Simulation summary

At the r²SCAN level, GaAlAsSb(010) surface in Cm, No. 8 (5.3 Å film) shows a surface energy of 0.2 J m⁻².
At the r²SCAN+SOC level, the (100) surface of Ba2Sr3Pd in Immm (11.0 Å film) shows a workfunction of 2.5 eV.
According to HSE03, Sc4HfN4(10-11) surface in R-3m, No. 166 (5.5 Å film) has a theoretical band gap of 0.0 eV.
According to GGA-PBEsol, BaScSn in P4/nmm, No. 129 (remark: without LO-TO splitting) has a highest optical phonon frequency at Γ of 207 cm-1.
At the r²SCAN level, SnGe3 in Imm2, No. 44 shows a theoretical band gap of 0.0 eV.
At the LDA level, bismuth incorporated on the selenium sublattice (site 1 of 3) in Cu3SbSe4 in Pmn21, No. 31 (1 in 16) shows a density of states within about 0.4 eV of the Fermi energy of 0.443 states/eV per atom.
At the r²SCAN level, BaPtGe in P213, No. 198 shows a density of states within about 0.4 eV of the Fermi energy of 0.274 states/eV per atom.
According to HSE06, a (001) thin film of Ba2CoN2 (about 13 Å thick (on the ordered crystal's own axes), with O for the outermost N) has a magnetization M of 0.4 μB per atom.
According to SevenNet-0 (machine-learned potential), Hf2PdCu2(100) surface in P4/mbm, No. 127 (3.4 Å film) has a surface energy of 1.8 J m⁻².
According to GGA-PBEsol, Mg2NiCoSb2 in Ibam, No. 72 has a volume per atom of 18 A^3/atom.
At the PBEsol+DMFT level, Co2Fe3Ni3 in P4mm shows a largest screened d-shell local moment in the paramagnetic phase of 2.184 μB and a maximum equal-time d-shell moment of 2.566 μB.
At the LDA level, a neutral P vacancy in LiNi2P2 in I4/mmm (25-atom cell) shows a density of states within about 0.4 eV of the Fermi energy of 0.531 states/eV per atom.
At the HSE06 level, the (100) surface of Ca2Ir2In in P4/mbm (6.9 Å film) shows a density of states within about 0.2 eV of the Fermi energy of 0.454 states/eV per atom.
According to HSE06, Ga2Al2NP3 in Cm has a theoretical band gap of 0.4 eV.
At the r²SCAN+rVV10 level, TiZn(101) surface in P4/mmm, No. 123 (9.0 Å film) shows a surface energy of 2.2 J m⁻².
At the r²SCAN level, SrCa4Ag2(100) surface in P21/m, No. 11 (7.7 Å film) shows a density of states within about 0.2 eV of the Fermi energy of 0.749 states/eV per atom.
According to HSE06, a neutral vacancy on the rhodium sublattice (next to 12 Rh) in FeRh4 in I4/mmm, No. 139 (25-atom cell) (remark: not the ground state; doubtful) has a net μ_spin per cell of 25.57 μB.
At the HSE06 level, Zr2VCu3 in R-3m, No. 166 shows a theoretical band gap of 0.0 eV.
At the r²SCAN level, MgZnNa4Si2Se8 in Amm2, No. 38 shows a mixing energy relative to MgNa2SiSe4 and ZnNa2SiSe4 in the I-42m structure of 1.968 meV atom⁻¹.
At the optB88-vdW level, Pb2SSe(110) surface in I41/amd, No. 141 (4.2 Å film) (remark: doubtful: it includes the strain energy of another functional's geometry) shows a surface energy of 0.4 J m⁻².
At the HSE12s+SOC level, Zn4S3Te in R3m, No. 160 shows a theoretical band gap of 0.9 eV.
At the GGA-PBEsol level, a neutral Mn vacancy (site 2 of 2) in YMn2Si in R3m (32-atom cell, from the pure elements) shows a formation enthalpy of 2.0 eV.
According to HSE06, selenium incorporated on the iodine sublattice in a sheet of RhClI2 (1 in 16) has a theoretical maximum bandgap in the neighbourhood of the Fermi energy of 1.614 eV, a theoretical energy gap between occupied and unoccupied states of 1.614 eV, a net μ_spin per cell of 1 μB and a largest on-site spin moment of 0.497 μB.
At the HSE06 level, WAlO4(010) surface in Cmmm, No. 65 (10.0 Å film) (remark: doubtful) shows a workfunction of 5.3 eV.
According to SevenNet-l3i5 (machine-learned potential), Ni2CuAl2(11-20) surface in P3m1, No. 156 (7.9 Å film) has a surface energy of 1.5 J m⁻².
According to r²SCAN+SOC, LaIr2B2C(100) surface in I4/mmm, No. 139 (9.6 Å film) has a workfunction of 4.1 eV.
At the N12 level, La substituting for Y in Y2AuIn8 in Cmmm (1 in 6) shows a density of states within about 0.4 eV of the Fermi energy of 0.433 states/eV per atom.
According to HSE06, Sb4SeTe5(100) surface in Imm2, No. 44 (4.3 Å film) has a workfunction of 4.1 eV.
According to rigid-ion Morse (force field), Sr3CaZn4O8 in Pm, No. 6 has a G_VRH of 42.86 GPa, a Hill Young's modulus EH of 111.4 GPa, a maximum zone-centre phonon frequency ω_max of the modelled cell of 762.4 cm-1, a mixing energy relative to SrZnO2 and CaZnO2 in the Pnma structure of 11.22 meV atom⁻¹, a Poisson's ratio (Voigt–Reuss–Hill average) of 0.300 and a longitudinal sound speed in the polycrystalline material of 5.303 km/s.
At the HSE06 level, Ti2B3 in C2/c, No. 15 shows a density of states within about 0.4 eV of the Fermi energy of 0.220 states/eV per atom.
According to SevenNet-l3i5 (machine-learned potential), BaGa2Si2 in Cmcm, No. 63 has a ΔEf of -0.3 eV per atom.
At the DD-r²SCANH level, cerium incorporated on the scandium sublattice in wolframite-type ScTaO4 (1 in 4) shows a theoretical maximum bandgap in the neighbourhood of the Fermi energy of 3.234 eV, a theoretical energy gap between occupied and unoccupied states of 3.135 eV, a net μ_spin per cell of 1 μB and a largest on-site spin moment of 0.973 μB.